Computed values

Q: What does GGA-PBEsol give for a (11-20)-oriented surface of YSiO [No. 166] (9.4 Å film)?
A: The WF is 3.5 eV.

Task: estimate the HSE result for a (110)-oriented surface of Ta5Fe [No. 123] (4.5 Å film) (remark: doubtful).
Answer: WF 4.7 eV

Q: What does r2SCAN+SOC give for a (100)-oriented surface of CaAu4Cd2 [No. 139] (10.6 Å film)?
A: The WF is 4.6 eV.

Task: estimate the v2-sregTM result for a (111)-oriented surface of Zr3Sn [No. 221] (10.2 Å film).
Answer: WF 4.2 eV

Task: estimate the GGA-PBEsol result for a (110)-oriented surface of LaAuCuGa2 [No. 129] (6.5 Å film).
Answer: WF 3.9 eV

Task: estimate the r2SCAN+SOC result for a (101)-oriented surface of Ir4Cu [No. 87] (9.6 Å film).
Answer: WF 4.9 eV

Q: What does HSE give for a (100)-oriented surface of CaMnFeSi2 [No. 119] (7.7 Å film)?
A: The WF is 3.8 eV.

Q: What does HSE give for the (10-10) surface of CaMgAu2 [R-3m] (9.4 Å film)?
A: The WF is 3.2 eV.

Q: What does WC give for the (110) surface of YZrN2 [P4/mmm] (4.7 Å film) (remark: doubtful)?
A: The WF is 1.3 eV.

Q: What does MGGAC give for a (100) film of Ta5Ga3 (about 10 Å thick)?
A: The WF is 4.6 eV.

Q: What does HSE give for a (110)-oriented surface of Nb2Au3 [No. 139] (8.1 Å film)?
A: The WF is 4.4 eV.

Q: What does GGA-PBEsol give for a (100)-oriented surface of tantalum monoboride [No. 63] (6.5 Å film)?
A: The WF is 4.3 eV.
In the lab, TaB (Cmcm) shows a work function of 2.9 eV.

Task: estimate the r²SCAN result for a (100)-oriented surface of AuSn5Sb4 [No. 139] (6.4 Å film).
Answer: WF 4.5 eV

Q: What does GGA-PBEsol give for a (010)-oriented surface of CaY2Te3 [No. 71] (6.1 Å film)?
A: The WF is 3.2 eV.

Task: estimate the rVV10 result for a sheet of HfTaS2Se2 [No. 8] (2 layers) (remark: doubtful).
Answer: WF 5.4 eV

Task: estimate the TM result for a (11-20)-oriented surface of MgIr2Sn2 [No. 164] (8.9 Å film).
Answer: WF 4.4 eV

Q: What does optPBE-vdW give for a (10-10)-oriented surface of UOs2 [No. 194] (4.7 Å film)?
A: The WF is 3.9 eV.

Q: What does r²SCAN give for a (100)-oriented surface of Fe2Ir [No. 12] (8.3 Å film)?
A: The WF is 4.4 eV.

Task: estimate the r²SCAN result for a (100)-oriented surface of Hf2IrSi2 [No. 127] (12.4 Å film).
Answer: WF 3.9 eV

Q: What does LDA give for a (100)-oriented surface of InAu2Sb [No. 59] (6.5 Å film)?
A: The WF is 4.7 eV.

Q: What does HISS+SOC give for a (001) film of TiPt4 (about 14 Å thick (on the ordered crystal's own axes))?
A: The WF is 4.8 eV.

Q: What does HISS give for a (100)-oriented surface of BaRhPdSb2 [No. 129] (7.0 Å film)?
A: The WF is 3.7 eV.

Q: What does r2SCAN+SOC give for a (11-20)-oriented surface of HfTa2NbN4 [No. 156] (7.5 Å film)?
A: The WF is 4.1 eV.

Task: estimate the MS-PBEl result for a (110)-oriented surface of ZrAg2In [No. 99] (4.5 Å film).
Answer: WF 4.0 eV